{"formula": "AlRu", "sg": "Pm-3m", "case": "Be diffusing by the vacancy mechanism, on Al's site, paired with a vacancy of Al", "xc": "r²SCAN", "remark": "this method missed its lab check; an upper bound; the vacancy wasn't relaxed in its final electronic state", "Q at fixed vacancy concentration [eV]": 3.15}
{"formula": "MgZnO2 (Pmc21) with Ce on 6.25% of the Mg sites (1.3×10²¹ cm⁻³)", "case": "ordered alloy, periodic array of neutral dopants, at the undoped r2SCAN lattice, no spin-orbit coupling", "xc": "LAK on r2SCAN geometries", "remark": "the same calculation in HSE06 missed its lab check", "εF − εv [eV]": 3.934, "doping-induced increase in optical bandgap [eV]": 1.090, "conduction-electron optical mass m_opt [mₑ]": 0.546, "bare free-carrier plasmon energy [eV]": 1.83}
{"formula": "Si_2O≡Si• dangling bond with added SH, near the HfO2/Si(001) interface", "case": "0.6 Å into the Si from interface 2, the lower (001) face of Si against HfO2", "xc": "r²SCAN", "remark": "one site in one model; the passivant also bonds to other atoms; this method missed its lab check", "S-H bond length, charge state 0 [Å]": 1.357, "harmonic S–H stretching wavenumber in charge state 0 [cm⁻¹]": 2489, "anharmonic S–H stretching frequency, charge state 0 [cm⁻¹]": 2338, "harmonic S–D stretching frequency, charge state 0 [cm⁻¹]": 1787, "anharmonic stretch wavenumber of the S-D bond, charge 0 [cm⁻¹]": 1710}
{"formula": "monoclinic HfO2(-111) hydroxylated to 2.3 bridged and 2.3 terminal OH groups/nm²", "case": "surface O atom (bonded to 3 Hf, and to Zr of the adsorbate; 1.5 Å below the adsorbate-free surface's top heavy atom) beside the adsorbed product of the step O-H* + O-Zr(NMe2)3* → (O)2Zr(NMe2)2* + HNMe2 (earlier: Zr(NMe2)4 binds at O-H and loses NMe2 as HNMe2), coverage 0.76 per nm²", "xc": "r2SCAN ΔSCF on r2SCAN+rVV10 geometries", "remark": "its lab check passed, but had no case like this; the product may have lower forms", "O 1s core-level binding energy (CLBE, from the surface's pre-adsorption vacuum level, aligned to one measured peak) [eV]": 535.27, "oxygen 1s core-electron binding energy shift (ΔCEBE) from the same level in the substrate [eV]": 0.07, "initial-state part of BE(O 1s) − BE(substrate O 1s) [eV]": 0.06, "relaxation contribution to the O 1s chemical shift with respect to the substrate peak [eV]": 0.01}
{"formula": "amorphous gallium-zinc oxide (1:1 Ga:Zn)", "case": "O atom (neighbours Ga at 1.83 Å (which has 4 O), Ga at 1.87 Å (4 O), Ga at 2.18 Å (6 O); 2.01 Å from the defect) at an O vacancy (charge +2; the missing O was bonded to 2 Ga and 1 Zn; nearest metals Zn at 1.6 Å, Ga at 2.2 Å, Ga at 2.6 Å, Zn at 3.2 Å and Ga at 3.3 Å)", "xc": "HSE06 ΔSCF on r2SCAN geometries", "remark": "not checked against measurements; a learned potential made the glass; includes a lasting rearrangement of the glass; without the cell's charged background, about 0.2 eV higher per unit of positive charge", "O 1s core-level binding energy shift relative to the O average in the defect-free film [eV]": 0.40}
{"formula": "SiMe3(NHSiMe3) adsorbed on fluorinated rutile TiO2(110), with 5.2 terminal F and 5.2 bridging F per nm²", "case": "coverage 0.87 per nm², intact", "xc": "r2SCAN+rVV10", "remark": "the gap nearly closes, so it's sensitive to the cell and method; the surface is metastable, as it has a lower form; at best metastable, as a reacted form is lower in r2SCAN+rVV10", "net QTAIM charge of the adsorbate [e]": 0.36, "VL shift upon adsorption [eV]": -1.10, "absolute Hirshfeld spin moment of the adsorbate [μB]": 0.33}
{"formula": "zincblende AsGa", "case": "(S_As + H_i) complex, charge +1, spin 1/2, about C3v symmetry, nucleus: As with 4 Ga at 2.42 to 2.46 Å, 3.64 Å from the atom with the most spin, mean of 3 alike", "xc": "PBEsol on HSE06 geometries", "remark": "this charge is never the stable one; the isotropic part lacks core polarization; in a test radical the isotropic part was over 25% off the all-electron value", "A_iso(⁷⁵As) [MHz]": 11.3, "⁷⁵As anisotropic hyperfine constant b (A∥ = a + 2b) [MHz]": 0.94}
{"formula": "Cl-terminated Si0.5Ge0.5(100)-(2×1) (one Cl per dimer atom)", "case": "C atom (in C2H5; bonded to 3 H and C) of reacted AlEt3 (split into C4H10AlCl (with Cl from the slab, with no bond to the surface) and C2H5 (on Si)), coverage 0.82 per nm²", "xc": "PBEsol ΔSCF on r2SCAN+rVV10 geometries", "remark": "not checked against measurements; one random arrangement of the alloy; other products may be lower", "shift in carbon 1s binding energy from that of carbon bonded to 3 H and one C in the gas-phase AlEt3 monomer [eV]": -0.72}
{"formula": "bixbyite In2O3", "sg": "Ia-3", "case": "Zn on In's site next to interstitial H, on the In site with 6 O neighbours at a mean 2.19 Å, net spin 1 μB at charge +1 and 0 μB at charge 0, in a metastable form at charge 0", "xc": "DD-r2SCAN", "remark": "the carrier changes its orbital on the way; the host also self-traps holes; from an extrapolated curve; such barriers missed their lab check, and real ones can be far lower", "classical hole trapping barrier from configuration-coordinate potential energy curves, defect charge 0 before capture [eV]": 0.00}
{"formula": "clean h-La2O3(0001) surface", "case": "ordered monolayer of the phosphonic acid C12H27O3P (R-PO(OH)2 → RPO3H* + H*, R = dodecyl, H* on a surface anion), 4.99 molecules per nm², 2 per cell", "xc": "optB88-vdW on rev-vdW-DF2 geometries", "remark": "this kind of calculation missed its lab check; such changes were mostly too negative; protons moved, so the layer isn't quite the equation's product; includes a rearrangement of the surface", "vacuum level shift ΔE_vac on coating, excluding band bending [eV]": -0.17}
{"formula": "wurtzite ZnO", "sg": "P63mc", "case": "Cu on Zn's site next to S on O's site, charge 0, spin 1/2, about Cs symmetry", "xc": "PBEsol on HSE06 geometries", "integrated spin density summed over all Cu sites [electrons]": 0.50, "integrated spin density summed over all O sites [electrons]": 0.27, "integrated spin density summed over all S sites [electrons]": 0.17, "integrated spin density summed over all Zn sites [electrons]": 0.05}
{"formula": "bare (1-102) surface of α-Al2O3", "case": "etch step CH3Cl(g) → CH3 (on 1 O) + Cl (on 1 Al) (CH3Cl breaking its C-Cl bond), 1.22 nm² cell", "xc": "r2SCAN+rVV10", "dipole change Δμ per cell along the outward surface normal (adsorbed-product state minus starting surface) [e Å]": -0.27}
{"formula": "RhO(chd) adsorbed on Rh(100)", "case": "chd: 1,3-cyclohexadiene", "xc": "r2SCAN+rVV10//rev-vdW-DF2", "remark": "the same calculation in rev-vdW-DF2 missed its lab check", "formation energy relative to Rh(s), CH4(g), H2O(g) and H2(g) [eV]": 5.50}
{"formula": "interstitial hydrogen in amorphous gallium tin oxide (Ga:Sn = 1:1)", "case": "charge -1, with H bonded to Ga at 1.54 Å, and 2.35 Å from the nearest O", "xc": "r²SCAN", "remark": "a learned potential made the glass; this method's wavenumbers just missed their lab check", "highest harmonic wavenumber of H [cm⁻¹]": 1986, "net atomic charge of H from Bader analysis [e]": -0.39}
{"formula": "B substituting for Si at the metastable form of the coincidence interface of C54 TiSi2(001) with N-terminated TiN(111)", "case": "most stable site, one solute atom per 1.38 nm², matched at 7:19 surface cells, rotated by 4.2°, TiN strained by -3.1% and -3.6%, with a the shortest axis and c the longest", "xc": "r²SCAN", "remark": "an idealized interface, with no sites tried inside the TiN; the clean interface may be only metastable", "closest B-Si separation at the solute atom [Å]": 1.94, "closest B-Ti separation at the solute atom [Å]": 2.36, "Bader charge of the B solute [e]": -2.28, "Voronoi atomic volume of segregated B [Å3]": 11.2}
{"formula": "low-density amorphous InGaZnO4 (5.53 g/cm³)", "case": "O atom (bonded to 2 In and 1 Ga; 3.94 Å from the defect) at an O vacancy (charge 0; the missing O was bonded to 2 In and 2 Ga; nearest metals Ga at 1.8 Å, In at 1.9 Å, Ga at 2.4 Å, In at 2.6 Å and Ga at 3.4 Å)", "xc": "LAK on r2SCAN geometries", "remark": "such values missed their lab check; a learned potential made the glass", "electric quadrupole coupling constant C_Q of the O-17 nucleus [MHz]": 4.85}
{"formula": "tetragonal rutile O2Sn", "case": "point defect Hg_Sn, net spin 1 μB at charge +1 and 2 μB at charge 0", "xc": "HSE", "remark": "such energies were too low in their lab check", "vertical emission energy for radiative electron capture at charge state +1 [eV]": 1.34, "vertical hole photoionization energy of the defect in charge state +1 [eV]": 1.52}
{"formula": "one H2 molecule on free-standing monolayer 1H-MoS2 with two neighbouring S vacancies in the upper face", "case": "dissociated and chemisorbed", "xc": "r2SCAN+rVV10", "remark": "one such state, which may not be the lowest", "M_tot (spin) [μB]": 2}
{"formula": "Ge(100)-(2×1) slab with one H per dimer atom, after 0.8 HCl molecules per nm² are adsorbed", "case": "1.28 nm² cell", "xc": "r2SCAN+rVV10", "remark": "a rebuilt layer, which a real surface needn't reach; from a provisional projection", "mean ICOHP of the intact Ge–Ge back bonds before modification, for surface Ge bonded to 1 Cl of the added atoms [eV]": -5.08, "⟨ICOHP⟩ of intact Ge–Ge backbonds, after modification, surface Ge with 1 added Cl [eV]": -5.02}
{"formula": "surface step SiH3CH3(ads) → CH3(ads) + SiH3(ads) on Co/Si-terminated CoSi(100) with a preadsorbed Cp coverage of 1.9 nm⁻²", "case": "1.56 nm² cell", "xc": "r2SCAN+rVV10//rev-vdW-DF2", "remark": "the same calculation in rev-vdW-DF2 missed its lab check on clean surfaces' barriers; it may split as it lands; the slab's lower magnetic state isn't used", "activation energy (Ea) relative to the adsorbed reactant state [eV]": 1.13}
{"formula": "monoclinic ZrO2", "sg": "P21/c", "case": "Cd on Zr's site, net spin 1 μB at charge +1 and 0 μB at charge 0", "xc": "HISS", "remark": "the same atoms are lower as another defect; such values missed their lab check", "vertical emission energy for radiative electron capture at charge state +1 [eV]": 3.49}
{"formula": "bare TiN(100)", "case": "band of the N-Hf stretch of Hf bonded to three Cl and N (mixed with the Ti-N stretch of N bonded to Hf and five Ti; one mode per cell) at the reacting site after the step HfCl4 → HfCl3* + Cl*, 1.2 nm² cell", "xc": "rev-vdW-DF2", "remark": "the product may have lower forms", "avg. bond length (stretching bonds) [Å]": 2.041}
{"formula": "the reaction IrCp(CO)2* + O* → Ir(CO)2* + cyclo[CH(O)CHCHCHCH]* on Ir(111)", "xc": "harmonic transition-state theory on optB88-vdW//rev-vdW-DF2", "remark": "the same calculation in rev-vdW-DF2 missed its lab check on barriers; an adsorbate's ring lies on the surface, and has nearly left its metal; the saddle is only one stage's, and another may be higher; DFT didn't follow the whole path", "200 °C forward rate constant per site at unit coverages, log10(k/s⁻¹)": -1.0, "300 °C forward rate constant per site at unit coverages, log10(k/s⁻¹)": 1.5, "400 °C forward rate constant per site at unit coverages, log10(k/s⁻¹)": 3.4}
{"formula": "one fluorine atom introduced into the amorphous Ti42C17N41 structure", "case": "in one cell, at the most stable site, with nearby atoms Ti 2.01, Ti 2.07, Ti 2.26 Å away, without zero-point energy", "xc": "PBEsol on rescaled r2SCAN geometries", "remark": "not checked against measurements; the glass itself settled at a site, which makes this unsure; a most stable site has a host atom moved to another place, and a lower one may have been missed; a learned potential made the glass", "dissolution energy per atom from gaseous F2 at the most stable site [eV]": -4.21}
{"formula": "Q³ α-cristobalite SiO2(101) surface (4.9 SiOH nm⁻²)", "case": "gain peak (mostly the bend of OH bonded to Hf and Si) in the infrared difference spectrum (after less before, reacting groups only, field normal to the surface, 20 cm-1 line width) of the step O-HfCl3* + MeOH → O-HfCl2(OMe)* + HCl (earlier: HfCl4 binds at O-H and loses Cl as HCl), 1.6 nm² cell", "xc": "r2SCAN+rVV10", "remark": "not checked against measurements; the product may have lower forms", "gain in integrated IR intensity per cell, taken as that of one line of matching height [km/mol]": 250}
{"formula": "amorphous indium-gallium oxide (1:2 In:Ga)", "case": "O atom (of a hydroxyl; neighbours In at 2.14 Å (which has 5 O), In at 2.30 Å (5 O), Ga at 2.34 Å (6 O); H at 0.998 Å; 1.0 Å from the defect) at interstitial H (charge -1; as a hydroxyl; nearest metals In at 2.5 Å, In at 2.5 Å, In at 2.5 Å, Ga at 2.9 Å and Ga at 3.1 Å)", "xc": "r²SCAN", "remark": "not checked against measurements; a learned potential made the glass; metals trap two of the electrons, and in HSE06 such forms are almost never as stable as charge +1; includes a lasting rearrangement of the glass; without the cell's charged background, about 0.2 eV higher per unit of positive charge; with the core hole its sign may differ", "initial-state ΔBE(O 1s) vs. the O mean in the defect-free film [eV]": 0.47, "initial-state contribution to the O 1s binding energy shift, referenced to the same atom with no defect present [eV]": 0.75}
{"formula": "the gas-phase dissociative ionization e⁻ + AlCl2(NHtBu) → AlCl2 + NHtBu⁺ (rearranged) + 2 e⁻", "xc": "CCSD(T)//ωB97X-D3(BJ)", "remark": "not checked against measurements", "thermochemical onset at 0 K [eV]": 9.39}
{"formula": "amorphous Ga2O3", "case": "Ga atom (bonded to 4 O; 3.41 Å from the defect) at an O vacancy (charge +2; the missing O was bonded to 3 Ga; nearest metals Ga at 2.0 Å, Ga at 2.2 Å, Ga at 2.6 Å, Ga at 3.1 Å and Ga at 3.4 Å)", "xc": "r²SCAN", "remark": "such values missed their lab check; a learned potential made the glass", "⁷¹Ga quadrupolar coupling constant C_Q [MHz]": 18.4, "quadrupolar asymmetry": 0.71}
{"formula": "Si DB backed by three Si atoms near the Si(001)/HfSiO4 interface", "case": "0.5 Å into the Si from interface 2, the lower (001) face of Si against HfSiO4, total charge 0, reaction: Si• + HCl → Si-Cl + H", "xc": "LC-ωPBE", "remark": "one path at one site in one model; the released atom ends up bonded, not free; not checked against measurements", "initial-state energy relative to the isolated neutral dangling bond and gas-phase HCl [eV]": 0.43, "EFS − E(DB⁰) − E(HCl, gas) [eV]": -1.11}
{"formula": "Mo_5 adsorbed on pristine β-Si3N4(0001)", "case": "lowest form found, unreacted with the surface", "xc": "GGA-PBEsol", "remark": "the same calculation in r2SCAN+rVV10 missed its lab check; an atom lies within the surface; the intact adatom is only metastable; the surface is metastable, as it has a lower form", "energy released per atom when isolated adatoms aggregate into the cluster (positive if exothermic) [eV]": -0.04, "adatom detachment energy (one atom, final state an isolated adatom) [eV]": -0.90}
{"formula": "Pca2₁ Hf0.75Zr0.25O2 with an uncompensated oxygen-vacancy concentration of 6.25% of the O sublattice", "case": "stress-free, one quasi-random Hf24Zr8O60 cell, uniform polarization reversal through the tetragonal structure", "xc": "r2SCAN+rVV10", "remark": "not checked against measurements", "polarization reversal barrier [meV per formula unit]": 79.5, "energy of the polarization-reversed state with respect to the starting state, for a fixed dopant arrangement [meV per formula unit]": 11.3}
{"formula": "layered hexagonal ZnO alloyed with Na and Ga (8.33% and 8.33% of the cation sublattice, respectively), flat layers imposed", "case": "stress-free, one quasi-random Zn40Na4Ga4O48 cell", "xc": "r2SCAN+rVV10", "CN_eff(O)": 4.4, "d_mean(O), bond length [Å]": 2.024}